Calculated properties

La₂Fe₃Ga₉ (#63)
functional: DFT (r2SCAN)
bulk modulus: 83 GPa

Cs7Pb7O9(BO3) (R3)
functional: r2SCAN+rVV10
bulk modulus: 22 GPa

AgCo₃Ru₄O₁₂ (#204)
functional: DFT (r2SCAN)
bulk modulus: 238 GPa

CuPt-ordered GaSb₀.₅As₀.₅
functional: r2SCAN+rVV10
bulk modulus: 63 GPa